HISS predicts that the monoclinic Bi5TeY6(0 1 0) surface (C2/m) (slab thickness = 6.6 Å) has a density of states within about 0.2 eV of the Fermi level of 0.403 states/eV per atom. PBEsol predicts that FrAgS (Cmcm) has a mean electron effective mass of 0.33 m_e. HSE06 predicts that LiGeBiTe3 (P3m1) has a computed smallest direct gap of 1.396 eV. r²SCAN gives the triclinic LiNa3O5W(0 0 1) surface (P-1) (slab thickness = 14.1 Å) an electron affinity of 1.0 eV.